DFT results

compound & symmetry & method & remark & energy relative to the composition-weighted average of Sc3Pd2Ga4 and Sc3Pd2Al4 in their P-6 forms [meV per atom] \\
\hline
Sc3Pd2AlGa3 & P-6, hexagonal & PBEsol & doubtful: the cell and its end members may not have kept one structure & 31.65 \\
Sc3Pd2Al2Ga2 & Pm & MS-PBEl & doubtful: it includes the strain energy of another functional's geometry & -31.17 \\